* ruthenium monosilicide (space group Pm-3m), freestanding 0.76 nm (111) film, 9 atomic layers, both faces Si-terminated: DFT (r2SCAN) density of states at the Fermi level 0.362 states/(eV atom)
* Al3Sc (space group Pm-3m), randomly placed Sc atoms on Al sites, 5.8 per 100 lattice sites, or 8% of the Al sites: DFT (PBEsol) density of states at the Fermi level 0.48 states/(eV atom)
* Ta2N (space group P-3m1), randomly placed W atoms on Ta sites, 12.1 per 100 lattice sites, or 18% of the Ta sites: DFT (PBEsol) (remark: a cell changed shape, which a film might not allow) density of states at the Fermi level 0.47 states/(eV atom)
* niobium trialuminide (space group I4/mmm), O atoms randomly occupying interstitial sites, D022 structure, 6.2 per 100 lattice sites: r²SCAN on PBEsol geometries density of states at the Fermi level 0.091 states/(eV atom)